Compound	Space group	Functional	Result
BeCd5S4Te2	P3m1	GGA-PBEsol	theoretical bandgap energy 0.00 eV
Sr2CoPd3Zn4	P-4m2	GGA-PBEsol	D(E) averaged from about 0.2 eV below to about 0.2 eV above EF 0.542 states/eV per atom; spin polarization near the Fermi level -30.12 %; max. atomic spin moment ms 0.520 μB